| Compound | Symmetry | Functional | Enthalpy of formation [eV atom⁻¹] |
|---|---|---|---|
| N2TiW | P3m1 | PET-OMat-S (machine-learned potential) | -0.75 |